Zn-doped polar orthorhombic Hf$_{0.5}$Zr$_{0.5}$O$_{2}$ (Pca2₁) with Zn on 9.38% of cation sites and charge-compensating vacancies on 4.69% of O sites, stress-free, one quasi-random Zr15Hf14Zn3O61 cell, uniform polarization reversal through the tetragonal structure
functional: r2SCAN+rVV10
remark: not checked against measurements; the reversed state isn't stable
barrier to reach the tetragonal phase: 11.2 meV per formula unit

free pair of neutral carbon and platinum atoms, lowest electronic state found, the interaction energy over the bare nuclei's repulsion
functional: scalar-relativistic r2SCAN
remark: not checked against measurements; lacks spin-orbit coupling, which matters here
screening function (0.8 Å apart): 0.0150
screening function (0.9 Å apart): 0.00931
screening function (1 Å apart): 0.00552
screening function (1.1 Å apart): 0.00296
screening function (1.2 Å apart): 0.00120
screening function (1.3 Å apart): 4.59e-06

bare Ru(0001), bis(ethylbenzene)molybdenum adsorbed, 1.01 nm² cell
functional: r2SCAN+rVV10
remark: crowded by its periodic images; the adsorbed molecule has a nearly broken bond
shortest distance from the molecule's Mo to the surface's Ru: 2.37 Å
shortest distance from the molecule's C to the surface's Ru: 2.17 Å
shortest distance from the molecule's H to the surface's Ru: 1.84 Å
elongation of the molecule's most stretched Mo-C bond on adsorption: 79 %
net Bader charge of the adsorbed molecule: -0.31 e

adlayer of Cp on Mo/N-terminated β-Mo2N(001), 1.62 nm² cell
functional: rev-vdW-DF2
work function (0.6 per nm²): 3.90 eV
mean Bader charge per adsorbate (0.6 per nm²): -0.76 e
work function (1.2 per nm²): 3.72 eV
mean Bader charge per adsorbate (1.2 per nm²): -0.79 e
work function (1.9 per nm²): 3.54 eV
mean Bader charge per adsorbate (1.9 per nm²): -0.81 e

step in which adsorbed Ir(CH$_{2}$CHCH$_{2}$)$_{2}$ and adsorbed O react to give adsorbed Ir(CH$_{2}$CHCH$_{2}$)(CH$_{2}$CCH$_{2}$) and adsorbed OH on Ir(211)
functional: harmonic transition-state theory on RPBE//rev-vdW-DF2
log10 of the forward rate constant in s⁻¹ (200 °C, per site at unit coverages): -6.5
log10 of the forward rate constant in s⁻¹ (300 °C, per site at unit coverages): -3.3
log10 of the forward rate constant in s⁻¹ (400 °C, per site at unit coverages): -1.0
log10 of the backward rate constant in s⁻¹ (300 °C, per site at unit coverages): -4.1

an isolated pair of neutral Ar and Ga atoms, lowest electronic state found, positive if the Ga end is positive
functional: scalar-relativistic r2SCAN
dipole moment (1.1 Å apart): -4.59 D
dipole moment (1.2 Å apart): -4.91 D
dipole moment (1.3 Å apart): -5.08 D
dipole moment (1.4 Å apart): -5.12 D
dipole moment (1.5 Å apart): -5.02 D
dipole moment (1.6 Å apart): -4.83 D

amorphous InGaZnO$_{4}$, O atom (bonded to 2 In and 1 Ga; 2.73 Å from the defect) at interstitial H (charge -1; as H on metal; nearest metals In at 1.8 Å, Zn at 2.0 Å, In at 2.2 Å, In at 2.7 Å and Zn at 2.8 Å)
functional: r²SCAN
remark: not checked against measurements; a learned potential made the glass; usually not the lowest form at this charge; without the cell's charged background, about 0.2 eV higher per unit of positive charge; with the core hole its sign may differ
initial-state O 1s binding-energy shift (relative to its element's mean in the defect-free film): -0.47 eV
initial-state O 1s binding-energy shift (relative to the same atom without the defect): -0.20 eV

Al$_{3}$Y (space group P6$_{3}$/mmc), Y antisite on the Al site (Y$_\text{Al}$)
functional: PBEsol + defect scattering theory
remark: not checked against measurements
residual resistivity in the dilute limit (averaged over directions): 46.9 μΩ cm per at.%

t-phase Hf$_{0.5}$Zr$_{0.5}$O$_{2}$ (P42/nmc) with 12.5% Sc (cation-site basis) and 3.12% compensating O vacancies (O-site basis), stress-free, one quasi-random Hf14Zr14Sc4O62 cell
functional: PBEsol
remark: the same calculation in r2SCAN+rVV10 missed its lab check
mean static permittivity (at fixed strain): 44.0
lowest principal static permittivity (at fixed strain): 21.6
middle principal static permittivity (at fixed strain): 51.1
highest principal static permittivity (at fixed strain): 59.3

C in place of one Si atom 1.5 Å below the Si-terminated CoSi2(111) surface
functional: r2SCAN+rVV10 on rescaled rev-vdW-DF2 geometries
remark: the same calculation in rev-vdW-DF2 missed its lab check on pure metals; the thin clean slab is slightly more stable with its upper planes slid; a whole plane shifted sideways, so it may depend on the slab's size; reference state: a whole plane shifted sideways, so it may depend on the slab's size
segregation energy (from the like site 6.1 Å deep, negative if this site is favored): -0.10 eV

a-Ta$_{2}$O$_{5}$ slab with 4.7 surface OH per nm², reaction [C6H5N]H* + Ru(EtCp)2 → [C6H5N]Ru(EtCp)* + EtCpH (Ru(EtCp)2 = bis(ethylcyclopentadienyl)ruthenium) at a full inhibitor layer of aniline (bound by aniline + OH* → C6H6N* + H2O; 3.9 per nm²), less one molecule per cell,, 1.27 nm² cell
functional: ωB97M-V//r2SCAN+rVV10
remark: not checked against measurements; one patch of a glass that a learned potential made; the slab has a lower form
transition-state energy (relative to the separated reactants): 2.21 eV
reaction energy (from the separated reactants to the adsorbed products): 1.25 eV
reaction energy (from the separated reactants to the separated products): 2.35 eV

breakup of the free negative ion CrO$_{2}$⁻ into CrO and O⁻ fragments
functional: ωB97M-V//ωB97X-D3(BJ)
remark: not checked against measurements; unsure, as CCSD(T) disagrees; the double hybrid and the other functionals disagree
dissociation energy at 0 K: 6.08 eV